Simulation summary

Crystal; Theory; Remark; Upper-bound log10 k(p→∞) at 200 °C, with k in s⁻¹; Upper-bound log10 k(p→∞) at 300 °C, with k in s⁻¹; Upper-bound log10 k(p→∞) at 400 °C, with k in s⁻¹
gas-phase reaction NbI4 → NbI3 + I; a collision-limit estimate on PBE0-D3(BJ); not checked against measurements; -12.6; -7.3; -3.6
gas-phase reaction CI2 → CI + I; a collision-limit estimate on ωB97M(2)//PBE0-D3(BJ); not checked against measurements; -6.1; -2.3; 0.4
gas-phase reaction Si(iBu)(OMe)3 → Si(OMe)3 + iBu; a collision-limit estimate on CCSD(T)//PBE0-D3(BJ); not checked against measurements; -22.8; -15.2; -9.9
gas-phase reaction SnCl2(NH2)2 → SnCl2(NH2) + NH2; a collision-limit estimate on ωB97M-V//PBE0-D3(BJ); not checked against measurements; -14.8; -9.0; -5.0